DFT results

| Formula | Symmetry | System | Theory | Density of states within about 0.2 eV of the Fermi level [states/eV per atom] | Energy relative to the unstrained cell [meV/atom] | Mean in-plane stress, positive in tension [GPa] |
|---|---|---|---|---|---|---|
| hafnium zirconium tantalum selenide HfZrTaSe6 | P3m1, #156 | under biaxial strain of -0.5% in the (0001) plane | rev-vdW-DF2 | 0.336 | 0.516 | -0.656 |